First-principles data

Ge1 Pb1 S2 Sn4 Te4 (No. 8) by DFT-LDA (remark: doubtful: it includes the strain energy of another functional's geometry) => energy of mixing from Sn2GeSTe2 and Sn2PbSTe2 in the P3m1 structure 4.339 meV/atom